Formula	Space group	System	Theory	Work function [eV]
LaYAsSb	R3m	(112̄0) facet, 6.5 Å slab	PBEsol	3.67